Cr1 O4 Sr1 (Pnma), on the lattice of BaCrO4; r²SCANh; calculated VBM–CBM gap 3.57 eV [experiment: unstrained Cr1 O4 Sr1 (P21/c): band gap 2.44 eV]
Hg3 Ni1 Ti8 (P4/mmm); GGA-PBEsol; mean atomic volume 16.7 Å^3/atom